formula & symmetry & system & theory & remark & result \\
\hline
amorphous InGaZnO_x (In/Ga/Zn molar ratio 2/2/1) & - & O atom (bonded to 1 In, 1 Ga and 1 Zn; to 2 In, 1 Ga and 1 Zn without the defect; 1.56 Å from the defect) at interstitial H (charge +1; as a hydroxyl; nearest metals Zn at 2.4 Å, In at 2.6 Å, In at 2.7 Å, Zn at 2.8 Å and Ga at 2.9 Å) & LAK on r2SCAN geometries & such values missed their lab check; a learned potential made the glass & quadrupole coupling C_Q of ¹⁷O -3.97 MHz \\
diamond cubic Si & Fd-3m & Sb on Si's site next to a vacancy of Si, net spin 0 μB at charge +1 and 1 μB at charge 0 & HISS & the spin is unsure; such values missed their lab check & vertical emission energy if radiative (electron capture at charge +1) 0.94 eV; vertical photoionization energy (electron release from charge 0) 1.26 eV; vertical emission energy if radiative (hole capture at charge 0) 0.16 eV; vertical photoionization energy (hole release from charge +1) 0.47 eV \\
second intermediate in the aqueous cleavage of the Ge-H bond of GeH(GeH3)(OH)-H (a cluster model of germanium) by F⁻ & - & 3 further explicit waters, etchant at 1 mol/L, associative path; at this point: with the bond broken and a new group on the center & ωB97M-V/SMD//B3LYP-D4 & - & intrinsic atomic orbital charge on the central Ge 1.08 e; intrinsic atomic orbital charge on the leaving H -0.54 e; Ge-F Wiberg bond order (new bond) 0.56 \\
substitutional hydrogen on an oxygen site (H_O) in amorphous InGaZnO$_4$ & - & charge 0, H coordinated by Zn at 1.68 Å and In at 1.98 Å, nearest-neighbour O of H at 2.41 Å & r²SCAN & a learned potential made the glass & Bader charge of H -0.45 e \\
bare, distorted (100) surface of cubic TaN & - & surface Ta atom (bonded to 5 N, and to O of the adsorbate; level with the adsorbate-free surface's top heavy atom; one of 2 alike) beside reacted O2 (split into 2 × O (on Ta)), surface concentration Γ = 0.65 nm⁻² & PBEsol ΔSCF on r2SCAN+rVV10 geometries & its lab check passed, but had no case like this; the thin slab distorts; the surface is metastable, as it has a lower form; the slab is probably too thin, so it may be 0.4 eV off; its calibration, in a metal, may not carry over; other products may be lower & core-level Ta 4f7/2 binding energy (from the Fermi level, calibrated to one measured line) 24.24 eV \\
Ge in place of one Al atom in the top plane of the Al-terminated NiAl(100) surface & - & - & rev-vdW-DF2 & this method missed its lab check on pure metals & segregation energy (from the like site 5.7 Å deep, negative if this site is favored) -0.99 eV \\
hexagonal GaN & - & Sn$_{\mathrm{Ga}}$, ground-state configuration in each charge state & HSE & not checked against measurements & lowest principal value of the elastic dipole (positive if it expands the crystal) (charge +1, Fermi level at the valence band top) 6.3 eV; middle principal value of the elastic dipole (positive if it expands the crystal) (charge +1, Fermi level at the valence band top) 9.3 eV; highest principal value of the elastic dipole (positive if it expands the crystal) (charge +1, Fermi level at the valence band top) 9.3 eV \\
polar dissociation of an isolated Ge(SH)$_2$ molecule to Ge(SH)⁺ and SH⁻ by electron impact & - & - & B2GP-PLYP-D3(BJ)//ωB97X-D3(BJ) & not checked against measurements & thermochemical threshold energy at 0 K 8.38 eV \\
IrO$_2$ (iridium oxide) & P4$_2$/mnm & Ir vacancy (V$_{\mathrm{Ir}}$) diffusion, matrix self-diffusion & PBEsol on r2SCAN geometries & not checked against measurements; a lower path may be missing; activation energies built on it missed their lab check & migration barrier (in all three dimensions) 4.66 eV \\
interstitial iron within the layer of free-standing single-layer 2H-MoS$_2$ & - & - & HSE & the same atoms are lower as another defect; a hybrid suits the metal reservoir poorly; not checked against measurements & formation energy when neutral (from bcc Fe) 5.70 eV \\
SiO$_2$ (amorphous, 4.1 OH/nm²) with the adsorbate from O-H* + Ru(PhEt)(Et-chd) → O-Ru(PhEt)(Et-chd·H)* & - & H2 adsorbed, slab cell with a surface area of 1.45 nm² & HSE06-D3(BJ)//r2SCAN+rVV10 & not checked against measurements; one patch of a glass that a learned potential made; the precursor's own reaction is doubtful; the slab has a lower form & molecular adsorption energy (negative if bound) -0.09 eV \\
cleavage of hydrogen from surface-bound (CH$_3$)$_3$CN, with CH$_3$C(CH$_2$)(CH$_3$)N and H both staying adsorbed, on TaSi$_2$(10-12) terminated by silicon & - & - & harmonic transition-state theory on rev-vdW-DF2 & this method missed its lab check on barriers; the surface itself rearranges & log10 of the forward rate constant in s⁻¹ (200 °C) -2.8; log10 of the forward rate constant in s⁻¹ (300 °C) -0.2; log10 of the forward rate constant in s⁻¹ (400 °C) 1.7; log10 of the backward rate constant in s⁻¹ (300 °C, per site at unit coverages) -3.2 \\
tetragonal (P42/nmc) ZrO2 with Ca on 6.25% of the cation sites and W on 6.25% of the cation sites & - & stress-free, one quasi-random Zr28Ca2W2O64 cell & LDA & not checked against measurements & shortest edge of the pseudocubic cell 5.038 Å; middle edge of the pseudocubic cell 5.072 Å; longest edge of the pseudocubic cell 5.110 Å \\
HfO2 & Pca21 & Ta on Hf's site & HSE & - & distance from the Ta atom to its nearest neighbour, O (charge +1) 1.92 Å; displacement of the Ta atom from the lattice site (charge +1) 0.02 Å; distance from the Ta atom to its nearest neighbour, O (charge 0) 2.01 Å; displacement of the Ta atom from the lattice site (charge 0) 0.03 Å; distance from the Ta atom to its nearest neighbour, O (charge -1) 2.11 Å; displacement of the Ta atom from the lattice site (charge -1) 0.06 Å \\
β-Si3N4 & P63/m & Si on N's site next to a vacancy of N, charge -2, on the N site with 3 Si at 1.73 to 1.74 Å, atom: Si with 4 Si at 2.18 to 2.61 Å and 1 N at 2.81 Å, part of the defect & r²SCAN & - & Bader charge of Si (ground state) 0.90 e; change in the Bader charge of Si (from the perfect crystal) -2.18 e \\
gas-phase reaction SiCl3N(C(CH3)(NCH3))(CH3) → SiCl3N(C(CH3)(N))(CH3) + CH3 & - & - & rev-vdW-DF2//PBE0-D3(BJ) & not checked against measurements & reaction enthalpy at 298 K 361.9 kJ/mol \\
adsorbed tungsten cluster of 2 atoms on clean ZrN(100) & - & most stable structure located, not reacted with the substrate & RPBE & the same calculation in r2SCAN+rVV10 missed its lab check & binding energy per atom against isolated adatoms (positive if bound) 1.02 eV; energy to detach one atom as an isolated adatom 2.05 eV; energy per atom relative to the bulk metal 3.10 eV; binding energy per atom against free atoms (positive if bound) 4.55 eV \\
NiSi (nickel silicide) & Pnma & Ni$_{\mathrm{Si}}$ & RPBE + dilute-defect thermodynamics with r2SCAN vibrations & not checked against measurements & log10 of the equilibrium concentration per lattice site at 400 °C (stoichiometric crystal) -12.0; log10 of the equilibrium concentration per lattice site at 400 °C (0.2 at.% excess Ni) -2.7; log10 of the equilibrium concentration per lattice site at 400 °C (0.2 at.% excess Si) -22.6 \\
hydroxylated monoclinic ZrO2(-111), with 4.5 bridging OH per nm² & - & C atom (in C6H5S; bonded to H and 2 C; one of 5 alike) of reacted PhSH (split into C6H5S (on Zr) and H (on O)), coverage 0.75 per nm² & r2SCAN ΔSCF on r2SCAN+rVV10 geometries & its lab check passed, but had no case like this; other products may be lower & core-level C 1s binding energy (from the vacuum level of the adsorbate-free surface, calibrated to one measured line) 288.88 eV \\
fcc Rh & - & diffusion of Rh-site Mg via Rh vacancies, path: the lowest for long-range travel & r²SCAN & the same calculation in PBEsol missed its lab check & migration volume (positive if pressure raises the barrier) 2.9 Å³; slope of the migration barrier with tensile biaxial strain in the (111) plane (minimum over orientations) -90 meV/%; slope of the migration barrier with tensile biaxial strain in the (111) plane (maximum over orientations) -57 meV/%; slope of the migration barrier with tensile strain under uniaxial stress along [100] (minimum over orientations) -131 meV/%; slope of the migration barrier with tensile strain under uniaxial stress along [100] (maximum over orientations) 53 meV/% \\
gaseous CF3CF2CH3 & - & name: 1,1,1,2,2-pentafluoropropane & binary-encounter-Bethe (BEB) theory on Hartree-Fock orbitals with an ωB97M-V threshold & not checked against measurements; its ionization threshold is unsure & total electron-impact ionization cross section at 200 eV 8.98 Å²; total electron-impact ionization cross section at 500 eV 5.97 Å²; total electron-impact ionization cross section at 1000 eV 3.81 Å² \\
reaction Co(iPr-amd)* → Co* + iPr-amd* on Si-terminated CoSi2(111) & - & iPr-amd: N,N'-diisopropylacetamidinate & harmonic transition-state theory on r2SCAN+rVV10//rev-vdW-DF2 & the same calculation in rev-vdW-DF2 missed its lab check on barriers; the saddle has no imaginary mode on a rigid slab & log10 of the forward rate constant in s⁻¹ (200 °C) 4.8; log10 of the forward rate constant in s⁻¹ (300 °C) 6.1; log10 of the forward rate constant in s⁻¹ (400 °C) 7.0; log10 of the backward rate constant in s⁻¹ (300 °C, per site at unit coverages) 5.7 \\
I-covered Al(111) at a coverage of 1.2 I atoms/nm², starting from the clean surface & - & A = 0.83 nm² per surface cell & r2SCAN+rVV10 & - & number of broken back bonds in the cell 0.0 \\
interstitial O in a stack of amorphous Al2O3 between Mo(110) electrodes with 6.2 more O per nm² & - & 1.4 Å from the electrode's outer plane at interface 1, 8.9×10¹³ per cm² & r²SCAN & one site in one model; the defect moves or rebonds away from this site & number of Bader electrons that the electrode gains from the defect -1.00; length of the O atom's shortest bond, to Al 1.82 Å; Bader charge of the O atom -1.37 e \\
pair of neutral Na and Nb atoms in vacuum & - & in the lowest electronic state located & scalar-relativistic r2SCAN & - & highest occupied orbital energy (1.8 Å apart) -3.56 eV; highest occupied orbital energy (2 Å apart) -2.78 eV; highest occupied orbital energy (2.2 Å apart) -2.56 eV; highest occupied orbital energy (2.4 Å apart) -2.44 eV; highest occupied orbital energy (2.6 Å apart) -3.41 eV \\
near-interface regular Si-Si bond in Si$_4$O$_5$N$_2$ on Si(001) & - & 0.1 Å into the amorphous Si4O5N2 from interface 2, total charge 0, reaction: Si-Si + HF → Si-F + H-Si & r2SCAN+rVV10 & one path at one site in one model; not checked against measurements & reverse barrier 1.03 eV \\
Er-doped rocksalt AlN with 33.3% of the cation sites substituted & - & fully relaxed Al$_{32}$Er$_{16}$N$_{48}$ supercell, one special quasi-random structure & r²SCAN & the same calculation in r2SCAN+rVV10 missed its lab check & energy relative to the wurtzite phase 325.8 meV per formula unit \\
Ta(NtBu)(NEt2)3 adsorbed on Ru(0001), with a quarter layer of O in hcp hollows (2×2) & - & non-dissociative adsorption, θ = 0.57 nm⁻² & r2SCAN+rVV10 & - & shortest bond from adsorbate Ta to surface O 2.37 Å; shortest bond from adsorbate H to surface Ru 1.84 Å; largest change in C-H bond length on adsorption 0.100 Å; largest change in C-N bond length on adsorption -0.066 Å; largest change in Ta-N bond length on adsorption 0.048 Å \\
Zn-Hf co-doped wurtzite AlN with 16.7% Zn and 16.7% Hf on the cation sites & - & (0001) film, ε$_{xx}$ = ε$_{yy}$ = +3%, single SQS cell (Al$_{32}$Zn$_8$Hf$_8$N$_{48}$) & r2SCAN+rVV10 & this method missed its lab check & electromechanical coupling kt² 26.2 % \\
gas-phase dissociation dmamp → (CH3)2NCH2C(CH3)2 + O & - & parent molecule: 1-dimethylamino-2-methyl-2-propoxyl radical & CCSD(T)//ωB97X-D3(BJ) & not checked against measurements & bond dissociation energy at 0 K 3.86 eV \\
0.5 ML O(3-fold hollow)/Mo(110)-(2×1) & - & C atom (in C6H6, which has no bond to the surface; bonded to H and 2 C; one of 6 alike) of reacted Mo(C6H6)2 (split into C6H6Mo (on Mo and O) and C6H6 (with no bond to the surface)), surface concentration Γ = 0.89 nm⁻² & PBEsol ΔSCF on r2SCAN+rVV10 geometries & not checked against measurements; other products may be lower; a charge-transfer final state, so the main line may lie higher & core-level C 1s binding-energy shift (relative to C bonded to H, 2 C and Mo in gaseous Mo(C6H6)2, after adding the adsorbate-free surface's work function) -0.49 eV \\
Cu native-oxide surrogate, Cu$_2$O(100) with 5.6 bridging OH per square nanometer & - & reaction Hf(NMe2)4 → Hf(NMe2)3* + NMe2* (Hf(NMe2)4 = tetrakis(dimethylamido)hafnium) at a full inhibitor layer of 3-hexyne (bound by hexyne + H* → C6H11*; 2.8 per nm²), slab cell with a surface area of 1.43 nm² & rev-vdW-DF2//r2SCAN+rVV10 & not checked against measurements; a higher saddle may lie on the way; an unconfirmed saddle & transition-state energy (relative to the separated reactants) 2.03 eV; activation barrier (from the adsorbed state) 2.52 eV \\